At the DFT-r2SCAN level, a Ga atom (bonded to 5 O; to 6 O without the defect; 2.40 Å from the defect) at an O vacancy (charge +2; the missing O was bonded to 1 In, 2 Ga and 1 Zn; nearest metals Ga at 1.9 Å, Zn at 2.2 Å, In at 2.3 Å, Ga at 2.4 Å and Ga at 3.5 Å) in In-Ga-Zn oxide (amorphous, 1:4:1 metal atomic ratio) (remark: not checked against measurements; a learned potential made the glass; includes a lasting rearrangement of the glass; without the cell's charged background, about 0.2 eV higher per unit of positive charge; with the core hole its sign may differ) shows an initial-state Ga 1s core-level binding energy shift relative to the Ga average in the defect-free film of 0.04 eV and an initial-state contribution to the Ga 1s binding energy shift, referenced to the same atom with no defect present of 0.14 eV.